DFT results

| compound | space group | method | ρ_calc [g/cm3] | energy relative to competing phases [meV per atom] | crystal binding energy relative to isolated atoms [eV atom⁻¹] | Fermi-level density of states [per eV per atom] |
|---|---|---|---|---|---|---|
| YNb4TcRu4 | R-3m, rhombohedral | r2SCAN meta-GGA | 9.68 | 60 | 6.41 | 0.71 |